1. TiSnPtSe6 in P312, sheet, 4 layers: LDA computed bandgap 0.18 eV
2. HfWTi2O8 in P-4m2, Mo substituting for W, 1 in 4: PET-MAD-S 1.6 (machine-learned potential) substitutional energy -0.28 eV
3. CuF6NaSr in #149: HSE06 computed widest gap in the density of states around E_F 4.627 eV, computed energy separation between the highest filled and lowest empty states 4.109 eV, maximum atom-resolved spin moment 1.229 μ_B
4. SC16 GaAs in Pa-3, Cd substituting for Ga, 1 in 16: HSE06 (remark: doubtful: it includes the strain energy of another functional's geometry) substitutional energy 0.90 eV